orthorhombic SrCa2Ge4 in Immm, No. 71
functional: r2SCAN
ħω_p (intraband, unscreened): 3.62 eV
smallest principal Drude plasma energy ħω_p: 2.47 eV
lowest plasmon energy: 13.27 eV
solar-weighted absorptance of an optically thick sample: 56 %
daylight transmittance of a 10 nm film: 38 %
width of the hyperbolic frequency range: 0.00 eV

orthorhombic Sr2AgAu in Pmc2_1, No. 26
functional: r2SCAN
ħω_p (intraband, unscreened): 3.53 eV
smallest principal Drude plasma energy ħω_p: 2.97 eV
lowest plasmon energy: 7.83 eV
plasmonic FOM (−Re ε/Im ε) at 633 nm: 0.70
solar-weighted absorptance of an optically thick sample: 37 %
daylight transmittance of a 10 nm film: 47 %

orthorhombic Sc2Au8Ga in Immm, No. 71
functional: r2SCAN
ħω_p (intraband, unscreened): 4.63 eV
smallest principal Drude plasma energy ħω_p: 3.10 eV
lowest plasmon energy: 11.57 eV
plasmonic FOM (−Re ε/Im ε) at 633 nm: 0.41
solar-weighted absorptance of an optically thick sample: 36 %
daylight transmittance of a 10 nm film: 24 %

tetragonal La2MgZn4Si3 in P-4m2, No. 115
functional: r2SCAN
ħω_p (intraband, unscreened): 2.66 eV
smallest principal Drude plasma energy ħω_p: 2.28 eV
lowest plasmon energy: 14.00 eV
solar-weighted absorptance of an optically thick sample: 44 %
daylight transmittance of a 10 nm film: 20 %
width of the hyperbolic frequency range: 0.00 eV

SrPtCuAs2 in P4/nmm
functional: r2SCAN
ħω_p (intraband, unscreened): 4.09 eV
smallest principal Drude plasma energy ħω_p: 2.74 eV
lowest plasmon energy: 15.06 eV
plasmonic FOM (−Re ε/Im ε) at 633 nm: 0.43
solar-weighted absorptance of an optically thick sample: 47 %
daylight transmittance of a 10 nm film: 54 %

hexagonal Sc3Zr3CuTe2 in P-62m, No. 189
functional: r2SCAN
ħω_p (intraband, unscreened): 3.03 eV
smallest principal Drude plasma energy ħω_p: 1.13 eV
lowest plasmon energy: 15.91 eV
solar-weighted absorptance of an optically thick sample: 45 %
daylight transmittance of a 10 nm film: 24 %
width of the hyperbolic frequency range: 0.21 eV

tetragonal CrRhPt in I4mm, No. 107
functional: r2SCAN
ħω_p (intraband, unscreened): 4.80 eV
plasmonic FOM (−Re ε/Im ε) at 633 nm: 0.30
solar-weighted absorptance of an optically thick sample: 30 %
daylight transmittance of a 10 nm film: 12 %
mean imaginary part of the interband dielectric function from 800 to 2500 nm: 74

tetragonal Ti2VNi9 in P4/mmm, No. 123
functional: r2SCAN
ħω_p (intraband, unscreened): 2.55 eV
smallest principal Drude plasma energy ħω_p: 2.21 eV
lowest plasmon energy: 11.07 eV
solar-weighted absorptance of an optically thick sample: 36 %
daylight transmittance of a 10 nm film: 8 %
width of the hyperbolic frequency range: 0.00 eV

orthorhombic Ba2GeSe in Cmcm, No. 63
functional: r2SCAN+rVV10
ħω_p (intraband, unscreened): 1.58 eV
smallest principal Drude plasma energy ħω_p: 0.48 eV
lowest plasmon energy: 10.63 eV
solar-weighted absorptance of an optically thick sample: 71 %
daylight transmittance of a 10 nm film: 52 %
width of the hyperbolic frequency range: 0.07 eV

orthorhombic Zn3Al2 in Fddd, No. 70
functional: r2SCAN
ħω_p (intraband, unscreened): 9.41 eV
smallest principal Drude plasma energy ħω_p: 7.45 eV
lowest plasmon energy: 14.21 eV
plasmonic FOM (−Re ε/Im ε) at 633 nm: 0.59
solar-weighted absorptance of an optically thick sample: 18 %
daylight transmittance of a 10 nm film: 6 %

rhombohedral Sc4Ni2ZnGa in R-3m, No. 166
functional: r2SCAN
ħω_p (intraband, unscreened): 4.66 eV
lowest plasmon energy: 13.63 eV
solar-weighted absorptance of an optically thick sample: 46 %
daylight transmittance of a 10 nm film: 38 %
width of the hyperbolic frequency range: 0.00 eV
mean imaginary part of the interband dielectric function from 800 to 2500 nm: 12

cubic ScIrCuAl in F-43m, No. 216
functional: r2SCAN
ħω_p (intraband, unscreened): 5.60 eV
lowest plasmon energy: 15.78 eV
plasmonic FOM (−Re ε/Im ε) at 633 nm: 0.30
solar-weighted absorptance of an optically thick sample: 43 %
daylight transmittance of a 10 nm film: 44 %
mean imaginary part of the interband dielectric function from 800 to 2500 nm: 27

monoclinic RhTe2 in C2/m, No. 12
functional: r2SCAN
ħω_p (intraband, unscreened): 2.33 eV
smallest principal Drude plasma energy ħω_p: 1.11 eV
lowest plasmon energy: 18.64 eV
solar-weighted absorptance of an optically thick sample: 48 %
daylight transmittance of a 10 nm film: 17 %
width of the hyperbolic frequency range: 0.05 eV

orthorhombic YMoRu in Imma, No. 74
functional: r2SCAN
ħω_p (intraband, unscreened): 4.87 eV
smallest principal Drude plasma energy ħω_p: 4.29 eV
lowest plasmon energy: 10.96 eV
plasmonic FOM (−Re ε/Im ε) at 633 nm: 0.20
solar-weighted absorptance of an optically thick sample: 34 %
daylight transmittance of a 10 nm film: 13 %

La8Ir3AuTe4 in R-3m
functional: r2SCAN+rVV10
ħω_p (intraband, unscreened): 2.65 eV
smallest principal Drude plasma energy ħω_p: 2.59 eV
lowest plasmon energy: 12.70 eV
solar-weighted absorptance of an optically thick sample: 61 %
daylight transmittance of a 10 nm film: 46 %
width of the hyperbolic frequency range: 0.00 eV

monoclinic PdCu2Au2Zn2 in C2/m, No. 12
functional: r2SCAN
ħω_p (intraband, unscreened): 7.63 eV
smallest principal Drude plasma energy ħω_p: 7.02 eV
plasmonic FOM (−Re ε/Im ε) at 633 nm: 1.4
solar-weighted absorptance of an optically thick sample: 24 %
daylight transmittance of a 10 nm film: 40 %
width of the hyperbolic frequency range: 0.00 eV